Computed values

ordered In0.75Al0.25P (space group P-43m), p-type transport by HSE06+SOC → highest power factor normalised by the relaxation time at 300 K with a Seebeck coefficient of magnitude no less than 100 microvolts per K 17 ×10¹⁰ W/(m K² s)